DFT results

Within CCSD(T)//ωB97X-D3(BJ), the gas-phase dissociative ionization e⁻ + HfCpF2 → HfCpF + F⁺ + 2 e⁻ (remark: not checked against measurements) is found to have a thermochemical threshold at 0 K of 24.10 eV.